We ran r²SCAN+rVV10 on BeHf (space group Pm-3m) and found that its E_form is -0.11 eV atom⁻¹.